Calculated properties

| Formula | Space group | Method | Result |
|---|---|---|---|
| triclinic Co$_2$Sn$_{13}$ | P$\bar{1}$ | r2SCAN | formation energy 0.13 eV per atom |
| orthorhombic Th$_3$Te | Pbcm | PBEsol | volume 30.9 Å³ per atom |
| hexagonal MgZr$_2$N | P6$_3$/mmc | r2SCAN | density 5.05 g/cm³; energy above competing phases 56 meV/atom; cohesive energy 5.45 eV/atom; states at Fermi level 0.46 per eV per atom |
| monoclinic MnIn$_{16}$Ga$_{18}$SiAs$_{36}$ | Pm | r2SCAN+rVV10 | net magnetic moment 0.00 μB per atom |